First-principles data

At the a collision-limit estimate on r2SCAN-D4//PBE0-D3(BJ) level, the gas-phase reaction AlMeCl2(NHMe2) → AlMeCl2 + HNMe2 (remark: not checked against measurements) shows a log10 of an upper bound on the high-pressure rate constant in s⁻¹ (200 °C) of 1.6, a log10 of an upper bound on the high-pressure rate constant in s⁻¹ (300 °C) of 4.5 and a log10 of an upper bound on the high-pressure rate constant in s⁻¹ (400 °C) of 6.6. According to a collision-limit estimate on PBE0-D3(BJ), the gas-phase reaction ZnF(OH) → ZnF + OH (remark: not checked against measurements) has a log10 of an upper bound on the high-pressure rate constant in s⁻¹ (200 °C) of -25.5, a log10 of an upper bound on the high-pressure rate constant in s⁻¹ (300 °C) of -18.1 and a log10 of an upper bound on the high-pressure rate constant in s⁻¹ (400 °C) of -12.8. According to a collision-limit estimate on CCSD(T)//PBE0-D3(BJ), the gas-phase reaction AlMe2F → AlMe2 + F (remark: not checked against measurements) has a log10 of an upper bound on the high-pressure rate constant in s⁻¹ (200 °C) of -57.7, a log10 of an upper bound on the high-pressure rate constant in s⁻¹ (300 °C) of -44.7 and a log10 of an upper bound on the high-pressure rate constant in s⁻¹ (400 °C) of -35.6. At the a collision-limit estimate on PBE0-D3(BJ) level, the gas-phase reaction SiMe3(OMe) → SiMe3 + OMe (remark: not checked against measurements) shows a log10 of an upper bound on the high-pressure rate constant in s⁻¹ (200 °C) of -32.0, a log10 of an upper bound on the high-pressure rate constant in s⁻¹ (300 °C) of -23.1 and a log10 of an upper bound on the high-pressure rate constant in s⁻¹ (400 °C) of -16.9. At the a collision-limit estimate on r2SCAN-D4//PBE0-D3(BJ) level, the gas-phase reaction OsCp2 → OsCp + Cp (remark: not checked against measurements) shows a log10 of an upper bound on the high-pressure rate constant in s⁻¹ (200 °C) of -46.7, a log10 of an upper bound on the high-pressure rate constant in s⁻¹ (300 °C) of -34.7 and a log10 of an upper bound on the high-pressure rate constant in s⁻¹ (400 °C) of -26.3. According to a collision-limit estimate on PBE0-D3(BJ), the gas-phase reaction Fe(iPr-fmd)3 → Fe(iPr-fmd)2 + iPr-fmd (iPr-fmd: N,N'-diisopropylformamidinato) (remark: not checked against measurements; a ground state's spin is unsure) has a log10 of an upper bound on the high-pressure rate constant in s⁻¹ (200 °C) of 2.8, a log10 of an upper bound on the high-pressure rate constant in s⁻¹ (300 °C) of 6.2 and a log10 of an upper bound on the high-pressure rate constant in s⁻¹ (400 °C) of 8.6. At the a collision-limit estimate on r2SCAN-D4//PBE0-D3(BJ) level, the gas-phase reaction AlMe2Cl(CO) → AlMe2Cl + CO (remark: not checked against measurements) shows a log10 of an upper bound on the high-pressure rate constant in s⁻¹ (200 °C) of 12.8. At the a collision-limit estimate on ωB97M-V//PBE0-D3(BJ) level, the gas-phase reaction Pd(EtCp)2 → Pd(EtCp) + EtCp (remark: not checked against measurements; a ground state's spin is unsure) shows a log10 of an upper bound on the high-pressure rate constant in s⁻¹ (200 °C) of -5.4, a log10 of an upper bound on the high-pressure rate constant in s⁻¹ (300 °C) of -0.9 and a log10 of an upper bound on the high-pressure rate constant in s⁻¹ (400 °C) of 2.2. According to a collision-limit estimate on PBE0-D3(BJ), the gas-phase reaction [Sr(Me-amd)2]2 → 2 Sr(Me-amd)2 (Me-amd: N,N'-dimethylacetamidinato) (remark: not checked against measurements) has a log10 of an upper bound on the high-pressure rate constant in s⁻¹ (200 °C) of -1.3, a log10 of an upper bound on the high-pressure rate constant in s⁻¹ (300 °C) of 2.3 and a log10 of an upper bound on the high-pressure rate constant in s⁻¹ (400 °C) of 4.8. At the a collision-limit estimate on PBE0-D3(BJ) level, the gas-phase reaction AlCl3(PMe3) → AlCl3 + PMe3 (remark: not checked against measurements) shows a log10 of an upper bound on the high-pressure rate constant in s⁻¹ (200 °C) of 0.1, a log10 of an upper bound on the high-pressure rate constant in s⁻¹ (300 °C) of 3.3 and a log10 of an upper bound on the high-pressure rate constant in s⁻¹ (400 °C) of 5.6. At the a collision-limit estimate on ωB97M(2)//PBE0-D3(BJ) level, the gas-phase reaction GeCl3(NMe2) → GeCl3 + NMe2 (remark: not checked against measurements) shows a log10 of an upper bound on the high-pressure rate constant in s⁻¹ (200 °C) of -15.0, a log10 of an upper bound on the high-pressure rate constant in s⁻¹ (300 °C) of -8.9 and a log10 of an upper bound on the high-pressure rate constant in s⁻¹ (400 °C) of -4.7. According to a collision-limit estimate on ωB97M(2)//PBE0-D3(BJ), the gas-phase reaction AgCl(NCMe) → AgCl + MeCN (NCMe: acetonitrile) (remark: not checked against measurements) has a log10 of an upper bound on the high-pressure rate constant in s⁻¹ (200 °C) of 4.2, a log10 of an upper bound on the high-pressure rate constant in s⁻¹ (300 °C) of 6.5 and a log10 of an upper bound on the high-pressure rate constant in s⁻¹ (400 °C) of 8.1. At the a collision-limit estimate on ωB97M(2)//PBE0-D3(BJ) level, the gas-phase reaction [Mg(NH2)2]2 → 2 Mg(NH2)2 (remark: not checked against measurements) shows a log10 of an upper bound on the high-pressure rate constant in s⁻¹ (200 °C) of -9.1, a log10 of an upper bound on the high-pressure rate constant in s⁻¹ (300 °C) of -4.2 and a log10 of an upper bound on the high-pressure rate constant in s⁻¹ (400 °C) of -0.8. According to a collision-limit estimate on r2SCAN-D4//PBE0-D3(BJ), the gas-phase reaction SiCl → Si + Cl (remark: not checked against measurements) has a log10 of an upper bound on the high-pressure rate constant in s⁻¹ (200 °C) of -32.7, a log10 of an upper bound on the high-pressure rate constant in s⁻¹ (300 °C) of -24.4 and a log10 of an upper bound on the high-pressure rate constant in s⁻¹ (400 °C) of -18.5. According to a collision-limit estimate on CCSD(T)//PBE0-D3(BJ), the gas-phase reaction AlCl2(NEt2) → AlCl2 + NEt2 (remark: not checked against measurements) has a log10 of an upper bound on the high-pressure rate constant in s⁻¹ (200 °C) of -23.5, a log10 of an upper bound on the high-pressure rate constant in s⁻¹ (300 °C) of -15.9 and a log10 of an upper bound on the high-pressure rate constant in s⁻¹ (400 °C) of -10.6. At the a collision-limit estimate on ωB97M(2)//PBE0-D3(BJ) level, the gas-phase reaction [GaMe2(NH2)]2 → 2 GaMe2(NH2) (remark: not checked against measurements) shows a log10 of an upper bound on the high-pressure rate constant in s⁻¹ (200 °C) of 0.2, a log10 of an upper bound on the high-pressure rate constant in s⁻¹ (300 °C) of 3.7 and a log10 of an upper bound on the high-pressure rate constant in s⁻¹ (400 °C) of 6.2. According to a collision-limit estimate on PBE0-D3(BJ), the gas-phase reaction Co(iPr-fmd)3 → Co(iPr-fmd)2 + iPr-fmd (iPr-fmd: N,N'-diisopropylformamidinato) (remark: not checked against measurements; the functionals disagree widely; at the collision or kT/h limit) has a log10 of an upper bound on the high-pressure rate constant in s⁻¹ (400 °C) of 13.1. According to a collision-limit estimate on ωB97M-V//PBE0-D3(BJ), the gas-phase reaction Ru(CO)4(OH2) → Ru(CO)4 + H2O (remark: not checked against measurements; at the collision or kT/h limit) has a log10 of an upper bound on the high-pressure rate constant in s⁻¹ (200 °C) of 13.0 and a log10 of an upper bound on the high-pressure rate constant in s⁻¹ (300 °C) of 13.1. At the a collision-limit estimate on PBE0-D3(BJ) level, the gas-phase reaction TaF3Cl2 → TaF2Cl2 + F (remark: not checked against measurements) shows a log10 of an upper bound on the high-pressure rate constant in s⁻¹ (200 °C) of -41.8, a log10 of an upper bound on the high-pressure rate constant in s⁻¹ (300 °C) of -31.4 and a log10 of an upper bound on the high-pressure rate constant in s⁻¹ (400 °C) of -24.2. At the a collision-limit estimate on r2SCAN-D4//PBE0-D3(BJ) level, the gas-phase reaction Mn(mmp)2 → Mn(mmp) + mmp (mmp: 1-methoxy-2-methyl-2-propoxo) (remark: not checked against measurements) shows a log10 of an upper bound on the high-pressure rate constant in s⁻¹ (200 °C) of -22.4, a log10 of an upper bound on the high-pressure rate constant in s⁻¹ (300 °C) of -14.8 and a log10 of an upper bound on the high-pressure rate constant in s⁻¹ (400 °C) of -9.5. At the a collision-limit estimate on r2SCAN-D4//PBE0-D3(BJ) level, the gas-phase reaction RhCl(CO)2 → Rh(CO)2 + Cl (remark: not checked against measurements) shows a log10 of an upper bound on the high-pressure rate constant in s⁻¹ (200 °C) of -24.2, a log10 of an upper bound on the high-pressure rate constant in s⁻¹ (300 °C) of -17.0 and a log10 of an upper bound on the high-pressure rate constant in s⁻¹ (400 °C) of -11.9. According to a collision-limit estimate on ωB97M(2)//PBE0-D3(BJ), the gas-phase reaction Ru(iPr-amd)2 → Ru(iPr-amd) + iPr-amd (iPr-amd: N,N'-diisopropylacetamidinato) (remark: not checked against measurements; a ground state's spin is unsure) has a log10 of an upper bound on the high-pressure rate constant in s⁻¹ (200 °C) of -27.6, a log10 of an upper bound on the high-pressure rate constant in s⁻¹ (300 °C) of -18.9 and a log10 of an upper bound on the high-pressure rate constant in s⁻¹ (400 °C) of -12.8. According to a collision-limit estimate on ωB97M-V//PBE0-D3(BJ), the gas-phase reaction TiCl4(SMe2) → TiCl4 + Me2S (remark: not checked against measurements; at the collision or kT/h limit) has a log10 of an upper bound on the high-pressure rate constant in s⁻¹ (300 °C) of 13.1. At the a collision-limit estimate on r2SCAN-D4//PBE0-D3(BJ) level, the gas-phase reaction [BH2Me]2 → 2 BH2Me (remark: not checked against measurements) shows a log10 of an upper bound on the high-pressure rate constant in s⁻¹ (200 °C) of 3.2, a log10 of an upper bound on the high-pressure rate constant in s⁻¹ (300 °C) of 6.0 and a log10 of an upper bound on the high-pressure rate constant in s⁻¹ (400 °C) of 8.0.